Calculated properties

When Al₃Pd₂Y in P6/mmm is calculated with DFT-LDA, the formation energy per atom is -0.89 eV per atom.
We ran DFT (PBEsol) on SrCuP in P63/mmc and found that its electronic density of states near the Fermi level (within about 0.2 eV) is 0.126 states/eV per atom.
We ran DFT (PBEsol) on In₂MgSe₄ in I4̄2m ((110) plane strained biaxially by +0.8%) and found that its volume per atom is 28.1 Å³/atom.
We ran HSE06 hybrid DFT on Ca3WO6 in P21/c (+0.75% shear strain between [100] and [010]) and found that its computed minimum vertical band gap is 4.905 eV.